{"compound": "In₅N₃As₂", "space_group": "R3̄m, no. 166", "method": "hybrid DFT (HSE06)", "formation energy from the elements [eV per atom]": 0.4}
{"compound": "HfTa₂W₃", "space_group": "Cmm2, no. 35", "method": "PET-OMAD-S (machine-learned potential)", "formation energy from the elements [eV per atom]": 0.1}
{"compound": "CaAl₂Te₄", "space_group": "I422, no. 97", "method": "WC", "remark": "doubtful: it includes the strain energy of another functional's geometry", "formation energy from the elements [eV per atom]": -0.7}
{"compound": "LaInSiGe", "space_group": "P3m1", "method": "DFT (r2SCAN)", "formation energy from the elements [eV per atom]": -0.5}
{"compound": "KNaZrCl₆", "space_group": "I4̄, no. 82", "method": "PET-MAD-S 1.6 (machine-learned potential)", "formation energy from the elements [eV per atom]": -2.2}
{"compound": "LiSr₂CuO₄", "space_group": "P4/mmm, no. 123", "method": "r²SCAN+D4", "formation energy from the elements [eV per atom]": -2.2}
{"compound": "IrPt₅", "space_group": "C2/m, no. 12", "method": "r²SCAN+SOC", "remark": "doubtful: it includes the strain energy of another functional's geometry", "formation energy from the elements [eV per atom]": 0.0}
{"compound": "ordered Cs₁.₅K₀.₅Se", "space_group": "P4̄m2, no. 115", "method": "vdW-DF", "formation energy from the elements [eV per atom]": -1.3}
{"compound": "ScGa2AlN4", "space_group": "I-4", "method": "DFT (r2SCAN)", "formation energy from the elements [eV per atom]": -1.1}
{"compound": "SrV2PdS8", "space_group": "P-3", "method": "DFT (PBEsol)", "formation energy from the elements [eV per atom]": -0.7}
{"compound": "KNa₂POS₃", "space_group": "Cm, no. 8", "method": "DFT-LDA", "formation energy from the elements [eV per atom]": -1.4}
{"compound": "Sn₂Sc₂Te₅", "space_group": "P3̄m1, no. 164", "method": "mBEEF", "remark": "doubtful: it includes the strain energy of another functional's geometry", "formation energy from the elements [eV per atom]": -0.8}
{"compound": "Ba₂AlAsO₆", "space_group": "Fm3̄m, no. 225", "method": "hybrid DFT (HSE06)", "formation energy from the elements [eV per atom]": -2.4}
{"compound": "BaTi₂Ir₂", "space_group": "I4/mmm, no. 139", "method": "PET-OMat-S (machine-learned potential)", "formation energy from the elements [eV per atom]": -0.5}
{"compound": "In2PbBr2I2", "space_group": "C2/m", "method": "PET-MAD-S 1.6 (machine-learned potential)", "formation energy from the elements [eV per atom]": -0.9}
{"compound": "Li₃Rh₆SiGe₂", "space_group": "Immm, no. 71", "method": "PET-MAD-S 1.6 (machine-learned potential)", "formation energy from the elements [eV per atom]": -0.7}
{"compound": "NbMoAl₁₀", "space_group": "P312, no. 149", "method": "LDA+SOC", "formation energy from the elements [eV per atom]": -0.2}
{"compound": "HfTi₂O", "space_group": "Cmmm, no. 65", "method": "DFT (r2SCAN)", "formation energy from the elements [eV per atom]": -1.6}
{"compound": "Sn₆As₅P", "space_group": "Cm, no. 8", "method": "rVV10", "formation energy from the elements [eV per atom]": 0.0}
{"compound": "Pb4SSe2Te", "space_group": "P4mm", "method": "DFT (r2SCAN)", "formation energy from the elements [eV per atom]": -0.6}
{"compound": "ordered RaZn₂As₀.₅P₁.₅", "space_group": "Amm2, no. 38", "method": "DFT-LDA", "formation energy from the elements [eV per atom]": -0.6}
{"compound": "Ti3W2Zn", "space_group": "Cmmm", "method": "WC", "remark": "doubtful: it includes the strain energy of another functional's geometry", "formation energy from the elements [eV per atom]": -0.1}
{"compound": "RbSi", "space_group": "P3m1, no. 156", "method": "DFT-LDA", "formation energy from the elements [eV per atom]": 0.0}
{"compound": "ScYN₂", "space_group": "Pmmn, no. 59", "method": "WC", "remark": "doubtful: it includes the strain energy of another functional's geometry", "formation energy from the elements [eV per atom]": -1.9}